Calculated properties

an isolated pair of neutral Al and Ni atoms, lowest electronic state found, classical scattering by the repulsive part of the potential, by centre-of-mass energy | scalar-relativistic CCSD(T) (remark: not checked against measurements; less sure, as one determinant describes the pair poorly) | transport cross section at 100 eV: 2.80 Å² | transport cross section at 300 eV: 1.70 Å² | transport cross section at 1000 eV: 0.825 Å² | transport cross section at 3000 eV: 0.379 Å²
neutral Zn atom interacting with a neutral Sr atom in vacuum, vs. E_cm, classical scattering on the repulsive part of V(r), lowest state found | scalar-relativistic LDA (remark: not checked against measurements) | transport cross section at 100 eV: 4.05 Å² | transport cross section at 300 eV: 2.47 Å² | transport cross section at 1000 eV: 1.38 Å² | transport cross section at 3000 eV: 0.728 Å²
neutral Na atom interacting with a neutral Cl atom in vacuum, vs. E_cm, classical scattering on the repulsive part of V(r), lowest state found | scalar-relativistic ωB97M-V (remark: not checked against measurements) | transport cross section at 100 eV: 2.59 Å² | transport cross section at 300 eV: 1.39 Å² | transport cross section at 1000 eV: 0.647 Å² | transport cross section at 3000 eV: 0.257 Å²
neutral Mg atom interacting with a neutral In atom in vacuum, vs. E_cm, classical scattering on the repulsive part of V(r), lowest state found | scalar-relativistic Hartree-Fock (remark: not checked against measurements) | transport cross section at 100 eV: 3.73 Å² | transport cross section at 300 eV: 2.26 Å² | transport cross section at 1000 eV: 1.11 Å² | transport cross section at 3000 eV: 0.525 Å²
an isolated pair of neutral H and He atoms, lowest electronic state found, classical scattering by the repulsive part of the potential, by centre-of-mass energy | scalar-relativistic CCSD(T) (remark: not checked against measurements) | transport cross section at 100 eV: 0.119 Å² | transport cross section at 300 eV: 0.0329 Å²
neutral N atom interacting with a neutral P atom in vacuum, vs. E_cm, classical scattering on the repulsive part of V(r), lowest state found | scalar-relativistic PBE0 (remark: not checked against measurements) | transport cross section at 100 eV: 2.01 Å² | transport cross section at 300 eV: 1.04 Å² | transport cross section at 1000 eV: 0.428 Å² | transport cross section at 3000 eV: 0.165 Å²
neutral Cd atom interacting with a neutral Ta atom in vacuum, vs. E_cm, classical scattering on the repulsive part of V(r), lowest state found | scalar-relativistic Hartree-Fock (remark: not checked against measurements) | transport cross section at 100 eV: 5.37 Å² | transport cross section at 300 eV: 3.43 Å² | transport cross section at 1000 eV: 2.00 Å² | transport cross section at 3000 eV: 1.13 Å²
neutral O atom interacting with a neutral S atom in vacuum, vs. E_cm, classical scattering on the repulsive part of V(r), lowest state found | scalar-relativistic Hartree-Fock (remark: not checked against measurements) | transport cross section at 100 eV: 2.01 Å² | transport cross section at 300 eV: 1.18 Å² | transport cross section at 1000 eV: 0.486 Å² | transport cross section at 3000 eV: 0.193 Å²
neutral Be atom interacting with a neutral Kr atom in vacuum, vs. E_cm, classical scattering on the repulsive part of V(r), lowest state found | scalar-relativistic LDA (remark: not checked against measurements) | transport cross section at 100 eV: 2.33 Å² | transport cross section at 300 eV: 1.16 Å² | transport cross section at 1000 eV: 0.492 Å² | transport cross section at 3000 eV: 0.187 Å²
neutral Cr atom interacting with a neutral Sn atom in vacuum, vs. E_cm, classical scattering on the repulsive part of V(r), lowest state found | scalar-relativistic PBE0 (remark: not checked against measurements) | transport cross section at 100 eV: 4.56 Å² | transport cross section at 300 eV: 2.76 Å² | transport cross section at 1000 eV: 1.44 Å² | transport cross section at 3000 eV: 0.758 Å²
neutral Mg atom interacting with a neutral Pt atom in vacuum, vs. E_cm, classical scattering on the repulsive part of V(r), lowest state found | scalar-relativistic r²SCAN (remark: not checked against measurements) | transport cross section at 100 eV: 3.81 Å² | transport cross section at 300 eV: 2.33 Å² | transport cross section at 1000 eV: 1.21 Å² | transport cross section at 3000 eV: 0.608 Å²
neutral Mg atom interacting with a neutral W atom in vacuum, vs. E_cm, classical scattering on the repulsive part of V(r), lowest state found | scalar-relativistic ωB97M-V (remark: not checked against measurements) | transport cross section at 100 eV: 3.85 Å² | transport cross section at 300 eV: 2.26 Å² | transport cross section at 1000 eV: 1.15 Å² | transport cross section at 3000 eV: 0.579 Å²